DFT results

r2SCAN+rVV10 run on silicon-rich hydrogenated amorphous silicon nitride (SiN:H) with 13% H (modelled as Si52N56H16), reaction Si-Si + H2 → Si-H + H-Si of one molecule with one Si-Si bond, at one 2.26 Å bond picked for a low transition state, with the attacked Si bonded to 3 N and 1 Si, and the leaving Si to 3 N and 1 Si at angles of 96°, 109° and 122° to the bond, in the product (remark: the glass is a bond-switching model) finished: Bader charge on Si at the site of attack = 2.95 e, AIM charge on the departing silicon atom = 3.03 e, Bader charge of the molecule's attacking hydrogen = -0.65 e, net atomic charge of the transferred H from Bader analysis = -0.72 e